Task: estimate the r2SCAN result for Nb2CAs MAX phase (P63/mmc).
Answer: formation energy per atom -0.75 eV atom⁻¹

Task: estimate the r2SCAN result for YThN2 (I41/amd).
Answer: formation energy per atom -1.82 eV atom⁻¹

Q: What does r2SCAN give for Sr2Sm8S9F10 (I4/mmm)?
A: The formation energy per atom is -3.39 eV atom⁻¹.

Q: What does PBE give for La3ThN4 (Pm-3m)?
A: The formation energy per atom is -1.36 eV atom⁻¹.

Task: estimate the r2SCAN result for PaReO6 (Fd-3m).
Answer: formation energy per atom -2.58 eV atom⁻¹

Q: What does r2SCAN give for La3Rh4Ge4 (I4/mmm)?
A: The formation energy per atom is -0.94 eV atom⁻¹.

Task: estimate the r2SCAN result for Zr4AuN2 (I4/mmm).
Answer: formation energy per atom -1.30 eV atom⁻¹

Task: estimate the r2SCAN+D4 result for NbO2Cl (P21/m).
Answer: formation energy per atom -2.52 eV atom⁻¹

Q: What does r2SCAN give for Bi2ScReO8 (P-1)?
A: The formation energy per atom is -1.98 eV atom⁻¹.

Q: What does PBE give for BaAlSi (P4/nmm)?
A: The formation energy per atom is -0.33 eV atom⁻¹.

Q: What does r2SCAN give for lithium selenoindate (R-3m)?
A: The formation energy per atom is -0.99 eV atom⁻¹.

Task: estimate the r2SCAN+rVV10 result for ordered Rb0.5K0.5I (Fm-3m).
Answer: formation energy per atom -1.68 eV atom⁻¹

Task: estimate the r2SCAN result for ScCu4Al8 (I4/mmm).
Answer: formation energy per atom -0.30 eV atom⁻¹

Q: What does r2SCAN give for MgHgSb (Pnma) (no spin)?
A: The formation energy per atom is -0.16 eV atom⁻¹.

Q: What does r2SCAN give for Hf4CS (P63/mmc)?
A: The formation energy per atom is -0.92 eV atom⁻¹.

Task: estimate the r2SCAN+rVV10 result for CuThNS (P4/nmm).
Answer: formation energy per atom -1.52 eV atom⁻¹

Task: estimate the PBE result for Rh2InTe (P4/nmm).
Answer: formation energy per atom -0.27 eV atom⁻¹

Q: What does r2SCAN give for Y2Ru2SnC (Immm)?
A: The formation energy per atom is -0.46 eV atom⁻¹.

Q: What does r2SCAN give for Zr2Ga3 (Fdd2)?
A: The formation energy per atom is -0.69 eV atom⁻¹.

Q: What does r2SCAN give for Ni2Cu5Zn4 (I4/mmm)?
A: The formation energy per atom is -0.12 eV atom⁻¹.

Q: What does PBE give for thorium tetraboride (P4/mbm)?
A: The formation energy per atom is -0.62 eV atom⁻¹.
When it is measured, the formation enthalpy is -218 kJ/mol.

Task: estimate the r2SCAN result for Zr2HgPbN (P-3m1).
Answer: formation energy per atom -0.88 eV atom⁻¹

Task: estimate the r2SCAN result for face-centered cubic actinium.
Answer: formation energy per atom 0.00 eV atom⁻¹

Q: What does r2SCAN+rVV10 give for Sn17GeSe36 (P-3m1)?
A: The formation energy per atom is -0.42 eV atom⁻¹.